Simulation summary

double perovskite La₂ZnPtO₆ by TM (remark: doubtful) → mean electron mass 1.25 electron masses